Computed values

Pb3STeSe (Cmcm) | DFT-r2SCAN | E_form: -0.58 eV atom⁻¹
Hg4Zn2Se5Te (P3m1), +3% biaxial strain in the (10-10) plane, other dimensions held | HISS | strain energy: 19.01 meV atom⁻¹ | average of the two in-plane principal stresses (tension taken as positive): 3.371 GPa
PbAl2Br6 (R3) | vdW-DF2 | minimum optical phonon frequency ω_min at the Γ point (imaginary modes negative): 31.43 cm^-1
PtPdNb (Imm2), on the lattice of NbCoPd | DFT-PBEsol (remark: doubtful: differences from other cells or methods may come from unequal k-meshes, smearings or other settings; without LO-TO splitting) | highest optical phonon frequency at Γ: 230 cm^-1
Zr4Te3Se (I4mm) | DFT-PBEsol | density of states N(E) averaged over approximately EF ± 0.4 eV: 0.543 states/eV per atom | GH: 37.19 GPa | Young's modulus E in the Hill approximation: 93.78 GPa | frequency of the highest optical mode at Γ in the computed cell: 214.8 cm^-1 | ΔE_mix vs. P4/nmm ZrSe and P4/nmm ZrTe: 15.29 meV atom⁻¹ | Poisson's ratio (Voigt–Reuss–Hill average): 0.261
AuBiF4 (I41/amd) | DFT-r2SCAN | calculated density: 8.588 g/cm^3 | average distance from each atom to its closest neighbor: 2.414 angstrom | a: 5.792 angstrom | c lattice constant: 11.11 angstrom | average nearest-neighbor distance at the 8-coordinate Au site: 2.574 angstrom
Ni2Pt3Ba (P6/mmm) | DFT-r2SCAN | V/N: 17.4 Å^3/atom
B4N3As (P3m1), +2.4% biaxial strain in the (0001) plane | DFT-r2SCAN | perpendicular strain ε⊥ along the (0001) normal: -0.925 %
MgZn2In2Se6 (P1) | revPBE0 | calculated minimum direct band gap: 2.669 eV
HfCdN2 (R-3m) | DFT-PBEsol | stiffness matrix element C33: 293.9 GPa | stiffness matrix element C44: 27.03 GPa | Poisson's ratio (Voigt–Reuss–Hill average): 0.342
SnYCd2N (P4/mmm) | DFT-PBEsol | density of states N(E) averaged over approximately EF ± 0.2 eV: 0.251 states/eV per atom | GH: 41.04 GPa | Young's modulus E in the Hill approximation: 106.4 GPa | stiffness matrix element C11: 119.0 GPa | stiffness matrix element C12: 74.02 GPa | stiffness matrix element C13: 51.36 GPa
CsNbTeO6 (P312) | DFT-r2SCAN | E_form: -1.98 eV atom⁻¹
Tl2LaKI6 (R3) | PET-OMAD-S+D3(BJ) (machine-learned potential) (remark: doubtful: it relaxed to a cell whose proportions differ from the given one's by over 8%) | E_form: -1.30 eV atom⁻¹
ZnCd3Te2S2 (Pmm2) | DFT-HSE06 | E_form: -0.67 eV atom⁻¹
Cd2Ge2P3Sb (C2) | DFT (LDA) (remark: doubtful: it includes the strain energy of another functional's geometry) | E_form: -0.02 eV atom⁻¹
Pb5Sb2OTe (P4/mmm) | N12 | stiffness matrix element C33: 106.4 GPa | stiffness matrix element C44: 9.66 GPa | Poisson's ratio (Voigt–Reuss–Hill average): 0.313 | polycrystalline longitudinal elastic wave velocity vl: 2.891 km/s | polycrystalline transverse sound velocity: 1.510 km/s | Debye temperature from elastic constants: 162.4 K